First-principles data

With transition-state theory on optB88-vdW//r²SCAN+rVV10, we obtain for the reaction [C4H9S]* + RuCpEt(CO)2 → [C4H9S]Ru(C5H5)Et(CO)* + CO (RuCpEt(CO)2 = dicarbonyl(cyclopentadienyl)(ethyl)ruthenium) at a full inhibitor layer of butanethiol (bound by BuSH → C4H9S* + ½ H2; 5.7 per nm²), less one molecule per cell, on bare Ru(0001) surface (at a gas pressure of 10 Pa, in a 1.57 nm² simulation cell) (remark: not checked against measurements; from a constrained structure, not a true saddle; with estimated vibrations) a log k (base 10, k in s⁻¹) for the surface reaction from the adsorbed state at 250 °C of -15.4.

With transition-state theory on rev-vdW-DF2//r²SCAN+rVV10, we obtain for the reaction [C2H3O2]* + Ru(acac)2(CO)2 → [C2H3O2]Ru(acac)2(CO)* + CO (Ru(acac)2(CO)2 = bis(acetylacetonato)dicarbonylruthenium) at a full inhibitor layer of acetic acid (bound by AcOH + OH* → C2H3O2* + H2O; 0.7 per nm²) on SiOCH, modeled as methylated amorphous SiO2 with 2.8 Si-CH3 and 1.4 OH per nm² (at a gas pressure of 10 Pa, in a 1.45 nm² simulation cell) (remark: not checked against measurements; crowded by its periodic images; one patch of a glass that a learned potential made; the slab may have a lower form; with estimated vibrations) a log k (base 10, k in s⁻¹) for the surface reaction from the adsorbed state at 250 °C of -16.2.

Calculations on the reaction O-H* + HfCl4 → O-HfCl3* + HCl at a full inhibitor layer of phenylphosphonic acid (bound by PhPO3H2 + OH* → PC6H5O3* + H* + H2O; 3.3 per nm²), less one molecule per cell, on amorphous HfO2 surface with an OH density of 6.7 nm⁻² (at a gas pressure of 10 Pa, in a 1.19 nm² simulation cell) with transition-state theory on rev-vdW-DF2//r²SCAN+rVV10 (remark: not checked against measurements; from a constrained structure, not a true saddle; one patch of a glass that a learned potential made; the true top may be higher; with estimated vibrations) yield a log k (base 10, k in s⁻¹) for the surface reaction from the adsorbed state at 250 °C of 2.4.

With transition-state theory on optB88-vdW//r²SCAN+rVV10, we obtain for the reaction HfCl4 → HfCl3* + Cl* at a full inhibitor layer of butylsilane (bound by SiH3(nBu) → SiC4H11* + ½ H2; 4.7 per nm²), less one molecule per cell, on bare W(110) surface (at a gas pressure of 10 Pa, in a 1.48 nm² simulation cell) (remark: not checked against measurements; from a constrained structure, not a true saddle; the reference layer relaxed to a lower form; the top may be a constrained point on the way into the layer; with estimated vibrations) a log k (base 10, k in s⁻¹) for the surface reaction from the adsorbed state at 250 °C of 5.2.

With transition-state theory on rev-vdW-DF2//r²SCAN+rVV10, we obtain for the reaction Hf(NMe2)4 → Hf(NMe2)3* + NMe2* (Hf(NMe2)4 = tetrakis(dimethylamido)hafnium) at a full inhibitor layer of octylphosphonic acid (bound by OctPO3H2 → PC8H18O3* + ½ H2; 5.4 per nm²), less one molecule per cell, on bare Cu(111) surface (at a gas pressure of 10 Pa, in a 1.48 nm² simulation cell) (remark: not checked against measurements; a surface atom is drawn up, over an unknown barrier; from a constrained structure, not a true saddle; its electronic state is in doubt; the inhibitors move aside, over an unknown barrier; the reference layer relaxed to a lower form; with estimated vibrations) a log k (base 10, k in s⁻¹) for the surface reaction from the adsorbed state at 250 °C of -37.7.